{"compound": "Na3Si3N5", "space_group": "P-1, No. 2", "method": "Boltzmann equation in r²SCAN", "relative coherence contribution to the lattice thermal conductivity at 300 K (BTE, r2SCAN) [%]": 6.94, "max/min LTC anisotropy at 300 K (DFT-r2SCAN + BTE)": 1.51, "smallest principal value of the lattice thermal conductivity tensor at 300 K calculated with the r²SCAN functional [W/m-K]": 5.97, "average phonon linewidth-to-frequency ratio at 300 K from the Boltzmann transport equation with r2SCAN [%]": 1.31, "mean κ_lat at T = 300 K obtained by solving the phonon Boltzmann equation with r2SCAN force constants [W/m-K]": 7.40}
{"compound": "Y5Si3H(11-22) surface", "space_group": "P6_3/mcm, No. 193", "method": "r2SCAN", "surface energy γ [J m-2]": 1.2}